Calculated properties

Compound	Space group	System	Functional	Remark	Result
HfZrO₄ (HZO)	P1̄	Re incorporated on the Zr sublattice (ReZr), ordered alloy	r2SCAN with HSE06 band edges	spin-orbit coupling matters here, and is left out; less sure for a partly filled d or f shell; a charge may not be stable; the host's gap may be too narrow	acceptor ionization energy (0/-) 4.53 eV; E_CBM - E(0/-) 0.85 eV; E(-/2-) - E_VBM 4.65 eV; E_CBM - E(-/2-) 0.73 eV; E(2-/3-) - E_VBM 4.68 eV; E_CBM - E(2-/3-) 0.70 eV
4H-SiC	P63mc	Cl on C's site next to Ga on Si's site, in its lowest form at each charge	DD-r2SCAN	its two charges lie on unlike sites or axes; not checked against measurements	E(2+/+) - E_VBM 2.27 eV; pressure derivative of the (+2/+1) level position above the valence-band maximum 8 meV/GPa; shift per unit pressure of the (+2/+1) trap depth measured from the conduction band edge, E_C − E_T -5 meV/GPa
cubic perovskite strontium titanate	-	Au incorporated on the Ti sublattice (AuTi)	G0W0 from r2SCAN + r2SCAN relaxation energies	spin-orbit coupling matters here, and is left out; less sure for a partly filled d or f shell; a charge may not be stable; the host's gap is unsure; not converged with the cell's size; not checked against measurements	acceptor ionization energy (0/-) 1.73 eV
Cd1 Mg3 Te4	P4̄3m	C incorporated on the Mg sublattice (CMg), ordered alloy	r2SCAN+rVV10 with HSE06 band edges	spin-orbit coupling matters here, and is left out; a charge may not be stable; the host's gap may be too narrow	acceptor ionization energy (0/-) 2.23 eV; E_CBM - E(0/-) 0.52 eV; E(-/2-) - E_VBM 2.35 eV; E_CBM - E(-/2-) 0.41 eV